hexagonal close-packed Pt / DFT (PBEsol) (remark: without LO-TO splitting) / highest-frequency Γ mode without LO–TO splitting 184 cm^-1